Computed values

Compound, Case, Theory, Remark, F 1s XPS binding energy referred to the vacuum level of the surface before adsorption and calibrated to a single measured peak [eV]
α-cristobalite SiO2(101) with 4.9 single silanols per nm², "F atom (bonded to Si; accepting an H bond from O; one of 2 alike) of intact adsorbed SiF2, coverage 0.61 per nm²", HSE06 ΔSCF on r2SCAN+rVV10 geometries, "its lab check passed, but had no case like this; at best metastable, as a reacted form is lower", 691.66
amorphous Al2O3 with 7.2 F per nm², "F atom (bonded to Si) of intact adsorbed SiF4, coverage 0.90 per nm²", HSE06 ΔSCF on r2SCAN+rVV10 geometries, "its lab check passed, but had no case like this; one small patch, and a learned potential made the glass; the surface is metastable, as it has a lower form; at best metastable, as a reacted form is lower; a bond of the surface opens", 693.30
"fluorinated monoclinic HfO2(-111), with 18.3 F per nm²", "surface F atom (bonded to Hf; 0.5 Å below the adsorbate-free surface's top heavy atom) beside intact adsorbed hexafluoroacetylacetone (enol), coverage 0.76 per nm²", r2SCAN ΔSCF on r2SCAN+rVV10 geometries, "its lab check passed, but had no case like this; the surface is metastable, as it has a lower form; a bond of the surface opens", 691.20
(2×1)-reconstructed Si(100) surface with each dimer atom capped by one H, "F atom (in FN; bonded to N) of reacted NF3 (split into FN (on Si) and 2 × F (on Si)), adsorbed at a surface density of 0.85 × 10¹⁴ per cm²", PBEsol ΔSCF on r2SCAN+rVV10 geometries, "other products may be lower; less sure, as electrons probably drifted into a level that the hole pulls down", 689.69